Computed values

r2SCAN predicts that boron monoarsenide(110) (space group F-43m) (slab thickness 18.6 Å, 1×1 surface unit cell, geometry optimized, interplanar distance at the cut 1.69 Å, mixed B/As termination on both faces, B at depth 0.54 Å from the uppermost atom) has an outward displacement from the bulk site of -0.37 Å, a lateral displacement from the bulk site of 0.29 Å, a Bader charge of 0.15 e and a shortest B-As distance of 2 Å.
HSE06 on r2SCAN geometries predicts that an O atom (bonded to 2 Ga and 1 Zn; 3.13 Å from the defect) at interstitial H (charge +1; as a hydroxyl; nearest metals Ga at 2.3 Å, Zn at 2.6 Å, Zn at 2.6 Å, Ga at 3.1 Å and Zn at 3.1 Å) in amorphous gallium zinc oxide with an atomic Ga:Zn ratio of 2:1 (remark: such values missed their lab check; a learned potential made the glass) has a quadrupole coupling C_Q of ¹⁷O of 3.83 MHz.
RPBE on rescaled r2SCAN geometries predicts that a freestanding 3.06 nm thick membrane with (100) surface orientation, made of ruthenium monosilicide (space group Pm-3m) (21-layer slab, Si-terminated on both sides) has a density of states at the Fermi level of 0.289 states/(eV atom).
rev-vdW-DF2 predicts that CH₃CH₂I adsorbed on Ru(0001) with an I precoverage of 4.9 nm⁻² (slab cell with a surface area of 1.02 nm²) (remark: this method missed its lab check on clean surfaces) has an adsorption energy (negative if bound) of -0.72 eV and a change in adsorption energy from the clean surface (positive if weaker) of 0.71 eV.
LAK on r2SCAN geometries gives P63mc GaN containing 1.2×10²¹ cm⁻³ of Sc_Ga substitutional defects (2.78% of Ga sites) (periodic dopants in charge state q = 0, undoped lattice parameters from r2SCAN, w/o SOC) (remark: not checked against measurements) a mean energy of the Sc d level in the conduction band (above the valence band edge) of 5.15 eV, a bottom of the Sc d level in the conduction band (above the valence band edge) of 4.84 eV, a top of the Sc d level in the conduction band (above the valence band edge) of 5.57 eV, a filling of the Sc d level in the conduction band of 0.0 % and a share on Sc of the Sc d level in the conduction band of 54 %.
ωB97X-D3(BJ) gives gaseous YH(NMe2)2⁻ (doublet, anion of: bis(dimethylamido)hydridoyttrium) a zero-point energy of 4.490 eV.
PBEsol ΔSCF on r2SCAN+rVV10 geometries predicts that a surface O atom (bonded to 2 Zr, and to Si of the adsorbate; level with the adsorbate-free surface's top heavy atom) beside intact adsorbed SiH4 on bare m-ZrO₂(-111) surface (surface coverage 0.75 nm⁻²) (remark: its lab check passed, but had no case like this; at best metastable, as a reacted form is lower) has a core-level O 1s binding energy (from the vacuum level of the adsorbate-free surface, calibrated to one measured line) of 535.27 eV and a core-level O 1s binding-energy shift (relative to the substrate's own line) of -0.07 eV.
optB88-vdW//rev-vdW-DF2 gives the reaction cyclo[CCCCHCHCH]* → CCHCHCHCC* on Si-terminated tetragonal WSi2(112) precovered with 14.5 Si per nm² (slab cell with a surface area of 1.24 nm²) (remark: not checked against measurements; the surface itself rearranges; the layer rearranges into a lower form than its reference; the layer rearranges into a higher form than its reference, and a lower one may exist; the search may have missed a lower arrangement of the layer) a reaction energy (each species adsorbed separately) of 1.12 eV.
HSE06 predicts that Al-site Sc next to a N vacancy in aluminium nitride (charge 0, spin 1/2, about Cs symmetry, nucleus: Al with 3 N at 1.89 to 1.92 Å, 2.99 Å from the atom with the most spin, mean of 2 alike) has a net spin on the atom (in its Voronoi cell) of 0.161 electrons, a net s spin on the atom (in its PAW sphere) of 0.021 electrons, a net p spin on the atom (in its PAW sphere) of 0.034 electrons and a net d spin on the atom (in its PAW sphere) of 0.006 electrons.
rev-vdW-DF2 gives the Langmuir–Hinshelwood step MoCl₅* + Si* → MoCl₄* + SiCl* on the (321) surface of Mo precovered with 5.4 Si per nm² (slab cell with a surface area of 1.11 nm²) a Mo-Cl distance in the transition state (breaking bond) of 2.53 Å, a Cl-Si distance in the transition state (forming bond) of 2.57 Å, a magnitude of the transition state's imaginary frequency (rigid slab) of 50 cm-1, a net Bader charge on the adsorbate in the transition state of -1.55 e and a zero-point correction to the forward barrier of 0.00 eV.
rev-vdW-DF2//r2SCAN+rVV10 gives the reaction Al* + 3 F* + 3 H(Me2amd)(g) → Al vacancy + Al(Me2amd)3(g) + 3 HF(g) (Me2amd = N,N'-dimethylacetamidinate) at a top Al atom (originally bonded to 6 F) on α-AlF₃(01-12), six-coordinated site (1.92 nm² slab cell) (remark: r2SCAN+rVV10 missed its lab check on which materials etch) an overall reaction energy per atom removed of 5.74 eV.
r2SCAN gives an O atom (bonded to 3 In; 3.55 Å from the defect) at interstitial H (charge +1; as a hydroxyl; nearest metals In at 2.6 Å, In at 2.7 Å, In at 3.1 Å, In at 3.3 Å and In at 3.4 Å) in amorphous form of In₂O₃ (remark: not checked against measurements; a learned potential made the glass; includes a lasting rearrangement of the glass; without the cell's charged background, about 0.2 eV higher per unit of positive charge; with the core hole its sign may differ) an initial-state O 1s binding-energy shift (relative to its element's mean in the defect-free film) of -0.11 eV and an initial-state O 1s binding-energy shift (relative to the same atom without the defect) of -0.08 eV.
LAK on r2SCAN geometries predicts that an O atom (bonded to 4 In; 2.51 Å from the defect) at interstitial H (charge -1; as H on metal; nearest metals In at 1.8 Å, In at 1.9 Å, In at 3.0 Å, In at 3.1 Å and In at 3.1 Å) in amorphous indium gallium oxide with an atomic In:Ga ratio of 3:1 (remark: such values missed their lab check; a learned potential made the glass; usually not the lowest form at this charge) has a quadrupole coupling C_Q of ¹⁷O of 1.88 MHz.
HSE06 predicts that Ge-site Hf next to the H interstitial in hexagonal germanium(IV) oxide (charge 0, spin 1/2, about C1 symmetry, nucleus: O with 1 Ge at 1.72 Å and 1 Hf at 1.93 Å, 3.38 Å from the atom with the most spin) (remark: this charge is never the stable one) has an isotropic ¹⁷O hyperfine coupling a of -20.3 MHz, an axial ¹⁷O hyperfine coupling b (A∥ = a + 2b) of -1.26 MHz, a quadrupole coupling eQVzz/h of ¹⁷O of -5.54 MHz, a field-gradient asymmetry η of 0.14, a net spin on the atom (in its Voronoi cell) of 0.025 electrons and a net s spin on the atom (in its PAW sphere) of 0.002 electrons.
r2SCAN+rVV10//rev-vdW-DF2 predicts that Co(CO)₃(NO)* dissociation to Co(CO)₃* and NO* on Co–Si-terminated CoSi(100) with an adlayer of 20.5 Co atoms nm⁻² (slab cell with a surface area of 1.17 nm²) (remark: the same calculation in rev-vdW-DF2 missed its lab check on clean surfaces' barriers; the energy of spin polarization is rev-vdW-DF2's; an adsorbed state may be short-lived; it may split as it lands; the slab's lower magnetic state isn't used) has an activation barrier from the adsorbed reactant of 0.20 eV.
TASK on r2SCAN geometries predicts that Sn-substituted cubic SrTiO₃ (Pm-3m) ([Sn] = 1.0×10²¹ cm⁻³, 6.25% of Ti sites) (periodic dopants in charge state q = 0, undoped lattice parameters from r2SCAN, w/o SOC) (remark: not checked against measurements; forms that distort the whole host were lower) has a shift of the valence band edge on doping (aligned at the host's cores) of -0.021 eV, a spectral weight kept by the valence band edge of 100 %, a share of the valence band edge on Sn of 0.0 %, a shift of the conduction band edge on doping (aligned at the host's cores) of 0.054 eV, a spectral weight kept by the conduction band edge of 72 % and a share of the conduction band edge on Sn of 0.0 %.
RPBE//rev-vdW-DF2 gives AlH₂* → AlH* + H* on Al/Ru-terminated RuAl(110) (remark: this method puts whole depositions too far uphill) a reaction energy (each species adsorbed separately) of 0.01 eV.
r2SCAN gives wurtzite Al0.75Sc0.25N with Hf on 6.25% of the cation sites and compensating vacancies on 2.08% of the cation sites ((0001) film at -2% biaxial strain, one quasi-random Al32Sc12Hf3N48 cell, uniform polarization reversal through the layered hexagonal structure) (remark: the same calculation in r2SCAN+rVV10 missed its lab check; real films switch at far lower fields) an intrinsic coercive field from the path's steepest slope (forward) of 28.3 MV/cm and an intrinsic coercive field from the path's steepest slope (backward) of 28.0 MV/cm.
HSE06 predicts that B-site Mg next to B-site Mg in zinc-blende boron nitride (charge -1, spin 1/2, about C2v symmetry, nucleus: Mg with 4 N at 1.82 to 1.86 Å, part of the defect, 1.86 Å from the atom with the most spin, mean of 2 alike) (remark: the isotropic part lacks core polarization) has an isotropic ²⁵Mg hyperfine coupling a of 5.89 MHz and an axial ²⁵Mg hyperfine coupling b (A∥ = a + 2b) of -2.10 MHz.
PBEsol + Landauer transport predicts that the bcc Mo(110) / 4 atomic planes of CsCl-type NiAl(110) / bcc Mo(110) junction (written from the bottom layer up, lattice-matched with 6:4:6 surface cells, strains up to 3.1%, close-packed rows misoriented by 16° at the lower interface and 16° at the upper) (remark: the same calculation in r2SCAN missed its lab check on sharp joins of pure metals; an idealized interface) has a specific resistance of 2.47 fΩ m², a mean electron reflection probability of 74.2 % and a Landauer conductance per area of 0.3007 ×10¹⁵ S/m².
transition-state theory on RPBE-D3(0) on r2SCAN+rVV10 geometries predicts that one Cl atom on free-standing monolayer 1H-WSe₂ with two Se vacancies, one in each face and as close as they can be (remark: not checked against measurements; bonds of the sheet break open; rough, by a factor of ten or more; no tunnelling) has a log10 of the rate of crossing the barrier through the sheet in s⁻¹ (from where it lands, 25 °C) of -41.5 and a log10 of the rate of crossing the barrier through the sheet in s⁻¹ (from where it lands, 400 °C) of -11.4.
HSE06 on r2SCAN geometries gives an O atom (bonded to 3 In and 1 Zn at 1.97 to 2.24 Å) in amorphous mixed oxide of indium, gallium and zinc in the atomic proportions 3:1:1 (quenched structure 8, no defects) (remark: such values missed their lab check; a learned potential made the glass) a quadrupole coupling C_Q of ¹⁷O of -1.69 MHz.
binary-encounter-Bethe (BEB) theory on G0W0 levels//ωB97X-D3(BJ) gives gaseous HfH2F2 (name: difluorodihydridohafnium) (remark: not checked against measurements) a peak total electron-impact ionization cross section of 7.23 Å² and an electron energy at the peak of the ionization cross section of 89 eV.
DD-RSH-CAM predicts that Ga-site C in luzonite Ga₀.₇₅Al₀.₂₅As (ordered alloy) (remark: this method missed its lab check) has a transition level above valence band (+1/0) of 1.19 eV, a transition level below conduction band (+1/0) of 0.71 eV, a transition level above valence band (0/-1) of 1.50 eV and a transition level below conduction band (0/-1) of 0.40 eV.
DD-PBE0 on HSE06 geometries predicts that C on O's site next to Ti on Ga's site in beta-Ga2O3 (space group C2/m) (charge 0, spin 1/2, on the Ga site with 6 O at a mean 2.00 Å and the O site with 3 Ga at a mean 1.87 Å, about Cs symmetry) (remark: this charge is never the stable one) has a net spin on all the C atoms of 0.70 electrons, a net spin on all the Ga atoms of 0.01 electrons, a net spin on all the O atoms of 0.17 electrons and a net spin on all the Ti atoms of 0.12 electrons.
RPBE at r2SCAN's lattice predicts that Ti on Hf's site next to interstitial H in HfO2 (space group Pca21) (charge -2, C1 symmetry) has a mean distance from H to 2 Hf neighbours (for the defect's H) of 1.955 Å.
harmonic transition-state theory on r2SCAN+rVV10//rev-vdW-DF2 predicts that the reaction Rh(acac)(cod)* → Rh(cyclo[CH2CH2CHCHCH2CHCHCH])(acac)* + H* on Rh(111) precovered with 5.7 NH per nm² (1.57 nm² cell, acac: acetylacetonate, cod: 1,5-cyclooctadiene) (remark: the same calculation in rev-vdW-DF2 missed its lab check on clean surfaces' barriers; any barrier to entering the layer is left out; the slab's lower magnetic state isn't used; may be too fast, as any rise to the separated fragments isn't counted) has a log10 of the reaction probability per collision from the gas (300 °C, if the layer doesn't block it) of -2.3.
r2SCAN predicts that an O atom (of a hydroxyl; neighbours Ga at 1.83 Å (which has 4 O), Ga at 2.06 Å (5 O); H at 0.973 Å; 0.97 Å from the defect) at interstitial H (charge +1; as a hydroxyl; nearest metals Ga at 2.4 Å, Zn at 2.6 Å, Ga at 2.6 Å, Zn at 3.1 Å and Ga at 3.1 Å) in amorphous gallium zinc oxide with an atomic Ga:Zn ratio of 5:1 (remark: such values missed their lab check; a learned potential made the glass; includes a lasting rearrangement of the glass; the sign means little, as η is near 1) has a quadrupole coupling C_Q of ¹⁷O of 6.75 MHz and a field-gradient asymmetry η of 0.95.
DLPNO-CCSD(T)/CBS//B3LYP-D4 plus ωB97M-V/SMD solvation predicts that the aqueous-phase reaction between HF and AlCl₂(NH₂)(H₂O) forming NH₃ and AlFCl₂(H₂O) (undissociated solutes at 1 mol L⁻¹ in pure water, no explicit solvent molecules) (remark: checked against only a few measurements; the continuum hydrates HF too weakly) has a Gibbs energy of reaction at 25 °C of -19.5 kJ/mol.
LAK with a full core hole on r2SCAN geometries gives an O atom (neighbours Ga at 1.82 Å (which has 4 O), Ga at 1.86 Å (4 O), Zn at 1.98 Å (5 O); 3.28 Å from the defect) at an O vacancy (charge 0; the missing O was bonded to 2 In and 2 Zn; nearest metals In at 1.4 Å, Zn at 2.0 Å, Zn at 2.0 Å, Zn at 3.3 Å and Ga at 3.3 Å) in amorphous InGaZnO₄ cooled from the melt at 270 K/ps (remark: such values missed their lab check; a learned potential made the glass; the structure isn't a minimum in HSE06; includes a lasting rearrangement of the glass) a shift of the onset of the O K-edge absorption (relative to the same atom without the defect) of 0.14 eV and a shift of the centroid of the O K-edge absorption (relative to the same atom without the defect) of 0.23 eV.
detailed balance with unit sticking on rev-vdW-DF2 gives Al(CH2CHCH2)I2 adsorbed on Al-terminated Ni2Al3(10-11) (remark: this method missed its lab check on binding energies) a log10 of the desorption rate constant in s⁻¹ (200 °C) of -15.4, a log10 of the desorption rate constant in s⁻¹ (300 °C) of -9.3 and a log10 of the desorption rate constant in s⁻¹ (400 °C) of -5.1.
RPBE gives aluminium arsenide (space group F-43m) (fully relaxed (111)[-1-12] shear deformation) (remark: the same calculation in r2SCAN missed its lab check; in r2SCAN an instability sets in before the peak) an ideal shear strength (first peak of the true stress) of 10.1 GPa.